Simulation summary

We ran r²SCAN on InGa$_{4}$P$_{2}$As$_{3}$ in I$\bar{4}$m2, no. 119 and found that its Debye temperature (elastic) is 355.9 K.